Computed values

Formula  Method  Remark  Energy relative to the bulk wurtzite (P63mc) phase [meV per cation]
bulk rock salt (Fm-3m) GaN  r2SCAN on r2SCAN+rVV10 geometries  not checked against measurements  929.5